DFT results

With PBEsol + Boltzmann transport with a constant mean free path, we obtain for LiMgPdSb [F-43m] (r2SCAN structure) (remark: the same calculation in r2SCAN missed its lab check; the lattice has imaginary phonons at 295 K in one or more functionals) an initial slope dρ_H/dB of the ordinary Hall resistivity at 295 K (negative if electron-like) of 1.55 ×10⁻¹⁰ m³/C.
Calculations on 1T-hafnium ditelluride [P-3m1] (r²SCAN geometry) with PBEsol + Boltzmann transport with a constant mean free path (remark: the same calculation in r2SCAN missed its lab check; without dispersion, so weakly bound layers or chains may lie too far apart; it has a gap, or nearly one, in some functional, so may be no metal; the lattice has imaginary phonons at 295 K in one or more functionals; the mean Hall coefficient's sign depends on the scattering that is assumed; so anisotropic that a polycrystal's value can lie far from the mean) yield an initial slope dρ_H/dB of the ordinary Hall resistivity for B ∥ a at 295 K (negative if electron-like) of -115 ×10⁻¹⁰ m³/C, an ordinary part of the weak-field Hall coefficient at 295 K for H//c (R_H < 0 if electron-like) of 20.0 ×10⁻¹⁰ m³/C and an orientationally averaged weak-field ordinary Hall coefficient at 295 K of -69.8 ×10⁻¹⁰ m³/C.
With RPBE + Boltzmann transport with electron-phonon scattering, we obtain for half-Heusler RuHfSb (remark: the same calculation in r2SCAN missed its lab check on Hall coefficients for a constant mean free path) an initial slope dρ_H/dB of the ordinary Hall resistivity at 295 K (negative if electron-like) of 2.59 ×10⁻¹⁰ m³/C and a 295 K carrier Hall mobility (phonon scattering only) of 4.9 cm² V⁻¹ s⁻¹.
With PBEsol + Boltzmann transport with a constant mean free path, we obtain for HfWSi (hafnium tungsten silicide) [Pnma] (structure optimized with r2SCAN, axes chosen so that c > a > b) (remark: the same calculation in r2SCAN missed its lab check; a component's sign depends on the scattering that is assumed) an initial slope dρ_H/dB of the ordinary Hall resistivity for B ∥ a at 295 K (negative if electron-like) of -1.04 ×10⁻¹⁰ m³/C, a low-field ordinary Hall constant at 295 K for a field applied along the b direction (positive if hole-like) of -4.37 ×10⁻¹⁰ m³/C, an ordinary part of the weak-field Hall coefficient at 295 K for H//c (R_H < 0 if electron-like) of -1.49 ×10⁻¹⁰ m³/C and an orientationally averaged weak-field ordinary Hall coefficient at 295 K of -2.30 ×10⁻¹⁰ m³/C.
With r2SCAN + Boltzmann transport with a constant mean free path, we obtain for L10 HgPt (r²SCAN geometry) (remark: this method missed its lab check; the mean Hall coefficient's sign depends on the scattering that is assumed; the bands' parts of the mean Hall coefficient nearly cancel, so unequal scattering could change even its sign) an initial slope dρ_H/dB of the ordinary Hall resistivity for B ∥ a at 295 K (negative if electron-like) of -0.441 ×10⁻¹⁰ m³/C, an ordinary part of the weak-field Hall coefficient at 295 K for H//c (R_H < 0 if electron-like) of 2.60 ×10⁻¹⁰ m³/C and an orientationally averaged weak-field ordinary Hall coefficient at 295 K of 0.574 ×10⁻¹⁰ m³/C.
Calculations on the Li-Ag-Al compound LiAg₂Al [Fm-3m] (r²SCAN geometry) with PBEsol + Boltzmann transport with a constant relaxation time (remark: the same calculation in r2SCAN missed its lab check on Hall coefficients for a constant mean free path) yield an initial slope dρ_H/dB of the ordinary Hall resistivity at 295 K (negative if electron-like) of 0.466 ×10⁻¹⁰ m³/C.
Calculations on half-Heusler ZnNiSb (r²SCAN geometry) with HSE06 + Boltzmann transport with a constant mean free path (remark: the same calculation in r2SCAN missed its lab check) yield an initial slope dρ_H/dB of the ordinary Hall resistivity at 295 K (negative if electron-like) of 1.88 ×10⁻¹⁰ m³/C.
Calculations on L21 InZrAu₂ (r²SCAN geometry) with LAK + Boltzmann transport with a constant mean free path (remark: the same calculation in r2SCAN missed its lab check) yield an initial slope dρ_H/dB of the ordinary Hall resistivity at 295 K (negative if electron-like) of -4.46 ×10⁻¹⁰ m³/C.
Calculations on LaCoSi3 [I4mm] (r2SCAN structure) with LAK + Boltzmann transport with a constant relaxation time (remark: the same calculation in r2SCAN missed its lab check on Hall coefficients for a constant mean free path) yield an initial slope dρ_H/dB of the ordinary Hall resistivity for B ∥ a at 295 K (negative if electron-like) of 0.744 ×10⁻¹⁰ m³/C, an ordinary part of the weak-field Hall coefficient at 295 K for H//c (R_H < 0 if electron-like) of 0.212 ×10⁻¹⁰ m³/C and an orientationally averaged weak-field ordinary Hall coefficient at 295 K of 0.566 ×10⁻¹⁰ m³/C.
Calculations on Heusler Ni2ZrIn [Fm-3m] with PBEsol + Boltzmann transport with electron-phonon scattering (remark: the same calculation in r2SCAN missed its lab check on Hall coefficients for a constant mean free path) yield an initial slope dρ_H/dB of the ordinary Hall resistivity at 295 K (negative if electron-like) of -0.551 ×10⁻¹⁰ m³/C and a 295 K carrier Hall mobility (phonon scattering only) of 1.2 cm² V⁻¹ s⁻¹.
With r2SCAN + Boltzmann transport with a constant mean free path, we obtain for Ca2InN [Cmcm] (r2SCAN structure, axes a < c < b) (remark: this method missed its lab check; so anisotropic that a polycrystal's value can lie far from the mean; numerically unsure, as it hardly conducts in one direction) an initial slope dρ_H/dB of the ordinary Hall resistivity for B ∥ a at 295 K (negative if electron-like) of 9.38 ×10⁻¹⁰ m³/C, a low-field ordinary Hall constant at 295 K for a field applied along the b direction (positive if hole-like) of 6.35 ×10⁻¹⁰ m³/C, an ordinary part of the weak-field Hall coefficient at 295 K for H//c (R_H < 0 if electron-like) of 13.7 ×10⁻¹⁰ m³/C and an orientationally averaged weak-field ordinary Hall coefficient at 295 K of 9.82 ×10⁻¹⁰ m³/C.
Calculations on CrB-type YSi [Cmcm] (r2SCAN structure, axes c < a < b) with HSE06 + Boltzmann transport with a constant relaxation time (remark: the same calculation in r2SCAN missed its lab check on Hall coefficients for a constant mean free path; so anisotropic that a polycrystal's value can lie far from the mean) yield an initial slope dρ_H/dB of the ordinary Hall resistivity for B ∥ a at 295 K (negative if electron-like) of 0.874 ×10⁻¹⁰ m³/C, a low-field ordinary Hall constant at 295 K for a field applied along the b direction (positive if hole-like) of 6.78 ×10⁻¹⁰ m³/C, an ordinary part of the weak-field Hall coefficient at 295 K for H//c (R_H < 0 if electron-like) of 5.12 ×10⁻¹⁰ m³/C and an orientationally averaged weak-field ordinary Hall coefficient at 295 K of 4.26 ×10⁻¹⁰ m³/C.